DFT results

Crystal	Symmetry	Method	Result
BaVO2H	P4/mmm	hybrid DFT (HSE06)	largest local spin magnetic moment μ_spin 1.789 μB
Ti4MoAl3	P4/mmm	DFT (r2SCAN)	formation energy -0.4 eV per atom